DFT results

crystal & symmetry & case & method & work function Φ [eV] \\
\hline
PtNi3Cu2Al4 & P3m1 & (11-20) surface, 6.0 Å film & r²SCAN & 4.69 \\